Computed values

We ran LAK on r2SCAN geometries on a Zn atom (bonded to 4 O; 2.61 Å from the defect) at interstitial H (charge -1; as a hydroxyl; nearest metals Ga at 2.4 Å, Zn at 2.6 Å, In at 3.0 Å, Ga at 3.1 Å and Zn at 3.3 Å) in a-InGaZnO (In:Ga:Zn = 1:3:2) (remark: such values missed their lab check; a learned potential made the glass; metals trap two of the electrons, and in HSE06 such forms are almost never as stable as charge +1; includes a lasting rearrangement of the glass) and found that its quadrupole coupling C_Q of ⁶⁷Zn is 15.0 MHz.
When Al(CH3CH(CH2)CH3)3 adsorbed on Al/Co-terminated CoAl(110) is calculated with rev-vdW-DF2 (remark: some starts fell apart, so it may be short-lived), the shortest bond from adsorbate Al to surface Co is 2.62 Å, the shortest bond from adsorbate Al to surface Al is 2.78 Å, the shortest bond from adsorbate C to surface Co is 2.35 Å, the shortest bond from adsorbate H to surface Co is 1.73 Å, the longest Al-C bond length within the adsorbate is 2.07 Å and the longest C-C bond length within the adsorbate is 1.55 Å.
We ran HSE06 ΔSCF on r2SCAN geometries on a Ga atom (with a share of the trapped electrons; neighbours O at 1.88, 1.91 and 2.15 Å; nearest metal Zn at 2.43 Å; 2.56 Å from the defect) at interstitial H (charge -1; as a hydroxyl; nearest metals In at 2.5 Å, Ga at 2.6 Å, Ga at 2.7 Å, In at 2.8 Å and Ga at 2.9 Å) in InGaZnO4 in the amorphous phase (remark: not checked against measurements; a learned potential made the glass; metals trap two of the electrons, and in HSE06 such forms are almost never as stable as charge +1; without the cell's charged background, about 0.2 eV higher per unit of positive charge) and found that its core-level Ga 2p binding-energy shift (relative to its element's mean in the defect-free film) is -0.17 eV.
We ran transition-state theory on optB88-vdW//r2SCAN+rVV10 on isopropanol adsorbed on clean Mo(110) (in-plane cell area 1.12 nm², pressure of the gas 10 Pa) (remark: not checked against measurements) and found that its log10 of the equilibrium fractional coverage by the intact molecule, ignoring reactions (250 °C) is -2.8.
When the reaction Si-CH3 + H2 → Si-H + CH4 of one molecule with one Si-CH3 bond in hydrogenated amorphous silicon carbon nitride (SiCN:H) with 39 at.% H (model composition Si36N22C28H54) (one bond chosen as representative, 1.87 Å long, coordination 2 N + 2 C at the attacked Si and 3 H + 1 Si at the leaving C, angles to the bond at that C 107°, 111°, 115°) is calculated with rev-vdW-DF2 on r2SCAN+rVV10 geometries (remark: barely checked against measurements; the glass is a bond-switching model; other bonds change too; probably about 0.2 eV too low, to judge by coupled cluster on molecules), the transition-state energy (relative to the free gas and the empty glass) is 2.79 eV and the activation barrier (from the molecule's lowest state beside the bond) is 2.87 eV.
When germanium hopping between interstitial positions in tetragonal dititanium nitride (Ti2N) (space group No. 136) is calculated with r2SCAN, the magnetic moment of Ge (in the lowest state) is 0.0 μB, the relaxation volume (in the lowest state) is 21.4 Å³ and the shortest Ge-Ti distance (in the lowest state) is 2.29 Å.
We ran vdW-DF2 on EtOH/Pd(111) (clean surface) (not dissociated, surface concentration 0.95E14 cm-2) (remark: the same calculation in r2SCAN+rVV10 missed its lab check) and found that its adsorption energy (negative if bound) is -0.53 eV.
When the gas-phase DEA channel PO(OH)2 + e⁻ → PO(OH) + OH⁻ is calculated with r2SCAN-D4//ωB97X-D3(BJ) (remark: not checked against measurements), the thermochemical threshold energy at 0 K is 0.98 eV.